DFT results

gas-phase reaction SiMe3(OEt) → SiHMe3 + MeCHO by ωB97M-V//PBE0-D3(BJ) (remark: not checked against measurements) => 298 K reaction enthalpy 168.2 kJ mol⁻¹, ΔG_rxn at 298 K and 1 bar 120 kJ mol⁻¹, ΔG_rxn at 500 K and 1 bar 85 kJ mol⁻¹, ΔG_rxn at 700 K and 1 bar 50 kJ mol⁻¹
gas-phase reaction ZrCl3(NHEt) → ZrCl3(NH2) + C2H4 by CCSD(T)//PBE0-D3(BJ) (remark: not checked against measurements) => 298 K reaction enthalpy 74.5 kJ mol⁻¹
reaction InCl3(g) + SiH2Cl2(g) → In(SiHCl2)Cl2(g) + HCl(g) by PBE0-D3(BJ)//ωB97X-D3(BJ) (remark: not checked against measurements) => ΔH_r(T = 298 K) 58.5 kJ mol⁻¹
gas-phase silylation InCp + SiH4 → In(SiH3) + CpH by PW6B95-D3(BJ)//ωB97X-D3(BJ) (remark: not checked against measurements) => ΔH_r(T = 298 K) 157.4 kJ mol⁻¹
gas-phase reaction Si(OMe)3(OtBu) → Si(OH)(OMe)3 + Me2C=CH2 by ωB97M-V//PBE0-D3(BJ) (remark: not checked against measurements) => 298 K reaction enthalpy 64.8 kJ mol⁻¹, ΔG_rxn at 298 K and 1 bar 8 kJ mol⁻¹, ΔG_rxn at 500 K and 1 bar -33 kJ mol⁻¹, ΔG_rxn at 700 K and 1 bar -74 kJ mol⁻¹
the gas-phase reaction Co(hfac)2 + H2O → Co(OH)(hfac) + Hhfac, hfac: hexafluoroacetylacetonato by PBE0-D3(BJ) (remark: not checked against measurements) => 298 K reaction enthalpy 134.9 kJ mol⁻¹, entropy of reaction at 298 K and 1 bar 69 J/(mol K)
gas-phase formation of Ir(NH2NH)F5 and HF from IrF6 and N2H4 by protonolysis by PW6B95-D3(BJ)//ωB97X-D3(BJ) (remark: the same calculation in ωB97M-V missed its lab check on transition metals' reaction enthalpies; spin-contaminated; strong spin-orbit coupling is left out) => ΔH_r(T = 298 K) -235.8 kJ mol⁻¹
gas-phase reaction GaMe2(nBu) → GaHMe2 + C4H8, C4H8: 1-butene by ωB97M(2)//PBE0-D3(BJ) (remark: not checked against measurements) => 298 K reaction enthalpy 107.2 kJ mol⁻¹
vapor-phase conversion of CoCl2 and Al(CH3)3 into Co(CH3)Cl and Al(CH3)2Cl by exchange of ligands by CCSD(T)//ωB97X-D3(BJ) (remark: not checked against measurements) => ΔH_r(T = 298 K) -10.2 kJ mol⁻¹
gas-phase reaction MoCl4(PMe3)2 + SiH4 → MoHCl3(PMe3)2 + SiH3Cl by ωB97M-V//PBE0-D3(BJ) (remark: not checked against measurements) => 298 K reaction enthalpy 9.0 kJ mol⁻¹, ΔG_rxn at 298 K and 1 bar 6 kJ mol⁻¹, ΔG_rxn at 500 K and 1 bar 4 kJ mol⁻¹, ΔG_rxn at 700 K and 1 bar 1 kJ mol⁻¹
vapor-phase conversion of Hf(CH3O)4 and Si2H6 into HfH(CH3O)3 and CH3OSiH2SiH3 by exchange of ligands by ωB97M-V//ωB97X-D3(BJ) (remark: not checked against measurements) => ΔH_r(T = 298 K) 77.0 kJ mol⁻¹, free enthalpy of reaction Δ_rG at 100 °C and 1 bar 69.2 kJ mol⁻¹, free enthalpy of reaction Δ_rG at 200 °C and 1 bar 66.2 kJ mol⁻¹, free enthalpy of reaction Δ_rG at 300 °C and 1 bar 63.0 kJ mol⁻¹, free enthalpy of reaction Δ_rG at 400 °C and 1 bar 59.6 kJ mol⁻¹
gas-phase reaction MoO2Br2 + B(OH)(OSiH3)2 → MoO2(OB(OSiH3)2)Br + HBr, second reactant: a molecular model of boron's hydroxyl; surface modeled: silica by PW6B95-D3(BJ)//ωB97X-D3(BJ) (remark: not checked against measurements) => ΔH_r(T = 298 K) 25.2 kJ mol⁻¹
gas-phase reaction SiCl3OCH3 → SiHCl3 + HCHO by rev-vdW-DF2//PBE0-D3(BJ) => ΔH_r(T = 298 K) 185.8 kJ mol⁻¹
reaction HfI4(g) + Si2H6(g) → Hf(SiH3)I3(g) + SiH3I(g) by r2SCAN-D4//ωB97X-D3(BJ) (remark: not checked against measurements) => ΔH_r(T = 298 K) 114.9 kJ mol⁻¹
gas-phase reaction InH2(tBu) → InH + isobutane by ωB97M(2)//PBE0-D3(BJ) (remark: not checked against measurements) => 298 K reaction enthalpy -38.8 kJ mol⁻¹
gas-phase reaction Al(N(CH3)2)2(EtCp) → Al(N(CH3)2)(EtCp) + N(CH3)2 by ωB97M-V//PBE0-D3(BJ) (remark: not checked against measurements) => ΔH_r(T = 298 K) 367.9 kJ mol⁻¹